First-principles data

When the reaction Mg* + 2 Cl* + 2 HBr(g) → Mg vacancy + MgBr2(g) + 2 HCl(g) at a top Mg atom (originally bonded to 5 Cl) on MgCl₂ (101̄4) surface (lateral cell area of 1.56 nm²) is calculated with RPBE//r²SCAN+rVV10 (remark: r2SCAN+rVV10 missed its lab check on which materials etch), the overall reaction energy, normalised to the number of atoms removed is 1.81 eV.
When the reaction Al* + 3 F* + HBr(g) → Al vacancy + AlF2Br(g) + HF(g) at a top Al atom (originally bonded to 3 F and 3 O) on fluorine-passivated α-Al₂O₃(0001) with 10.2 fluorine atoms per nm² (reconstructed surface, 1.37 nm² cell) is calculated with HSE06-D3(BJ)//r²SCAN+rVV10 (remark: r2SCAN+rVV10 missed its lab check on which materials etch; the starting site has a lower form; the surface has many rebuilt forms, and lower ones may exist), the overall reaction energy, normalised to the number of atoms removed is 4.68 eV.
We ran ωB97M-V//r²SCAN+rVV10 on the etch reaction LiF(s) + CH3CN(g) → LiF(CH3CN)(g) of bulk crystalline LiF in Fm-3m (remark: only r2SCAN+rVV10 has a lab check's verdict) and found that its overall reaction energy, normalised to the number of atoms removed is 2.10 eV.
We ran HSE06-D3(BJ)//r²SCAN+rVV10 on the reaction Hf* + 4 Cl* + 3 H(Me2amd)(g) → Hf vacancy + HfCl(Me2amd)3(g) + 3 HCl(g) (Me2amd = N,N'-dimethylacetamidinate) at a top Hf atom (originally bonded to 4 O and 3 Cl) on chlorinated monoclinic HfO2(-111), with 9.2 Cl per nm² (1.31 nm² cell) (remark: r2SCAN+rVV10 missed its lab check on which materials etch; includes the strain of a crowded layer; may include a rearrangement of the surface) and found that its overall reaction energy, normalised to the number of atoms removed is 2.42 eV.
We ran rev-vdW-DF2//r²SCAN+rVV10 on the reaction Zr* + 4 F* + Al(CH3)3(g) → Zr vacancy + ZrF3(CH3)(g) + AlF(CH3)2(g) at a top Zr atom (originally bonded to 6 F) on β-ZrF₄ (100) surface (lateral cell area of 1.54 nm²) (remark: r2SCAN+rVV10 missed its lab check on which materials etch) and found that its overall reaction energy, normalised to the number of atoms removed is 2.79 eV.
When the etch reaction HfF4(s) + HBr(g) → HfF3Br(g) + HF(g) of bulk crystalline HfF₄ in C2/c is calculated with RPBE//r²SCAN+rVV10 (remark: only r2SCAN+rVV10 has a lab check's verdict), the overall reaction energy, normalised to the number of atoms removed is 0.70 eV.
We ran ωB97M-V//r²SCAN+rVV10 on the reaction Ga* + 3 F* + 3 Al(CH3)3(g) → Ga vacancy + Ga(CH3)3(g) + 3 AlF(CH3)2(g) at a top Ga atom (originally bonded to 5 F) on amorphous GaF₃ (lateral cell area of 1.39 nm²) (remark: r2SCAN+rVV10 missed its lab check on which materials etch; one site of one small amorphous model) and found that its overall reaction energy, normalised to the number of atoms removed is -0.55 eV.
We ran rev-vdW-DF2//r²SCAN+rVV10 on the reaction In* + 3 F* + H2(g) → In vacancy + InHF2(g) + HF(g) at a top In atom (originally bonded to 3 O and 3 F) on F-terminated bixbyite In₂O₃(111) (3.4 F nm⁻²) (lateral cell area of 1.78 nm²) (remark: r2SCAN+rVV10 missed its lab check on which materials etch) and found that its overall reaction energy, normalised to the number of atoms removed is 5.58 eV.
We ran ωB97M-V//r²SCAN+rVV10 on the reaction Hf* + 4 F* + 2 HCOOH(g) → Hf vacancy + HfF2(HCOO)2(g) + 2 HF(g) at a top Hf atom (originally bonded to 6 F) on HfF₄ (100) surface (lateral cell area of 1.52 nm²) (remark: r2SCAN+rVV10 missed its lab check on which materials etch) and found that its overall reaction energy, normalised to the number of atoms removed is 3.90 eV.
When the reaction Al* + 3 F* + 2 C2H6(g) → Al vacancy + AlF(C2H5)2(g) + 2 HF(g) at a top Al atom (originally bonded to 5 F) on amorphous AlF3 (1.39 nm² cell) is calculated with HSE06-D3(BJ)//r²SCAN+rVV10 (remark: r2SCAN+rVV10 missed its lab check on which materials etch; one site of one small amorphous model), the overall reaction energy, normalised to the number of atoms removed is 7.67 eV.
We ran ωB97M-V//r²SCAN+rVV10 on the reaction La* + 3 F* + CH3CN(g) → La vacancy + LaF3(CH3CN)(g) at a top La atom (originally bonded to 9 F) on LaF₃ (0001) surface (lateral cell area of 1.33 nm²) (remark: not checked against measurements) and found that its overall reaction energy, normalised to the number of atoms removed is 5.58 eV.
We ran RPBE//r²SCAN+rVV10 on the reaction Mg* + 2 F* + TMEDA(g) → Mg vacancy + MgF2(TMEDA)(g) (TMEDA = tetramethylethylenediamine) at a top Mg atom (originally bonded to 5 F) on MgF₂ (110) surface (lateral cell area of 1.58 nm²) (remark: not checked against measurements) and found that its overall reaction energy, normalised to the number of atoms removed is 2.72 eV.